Calculated properties

Compound, Theory, Theoretical band gap [eV], observed
3C-SiC, B3LYP, 3.08, "band gap 2.2 eV (3C, 298 K)"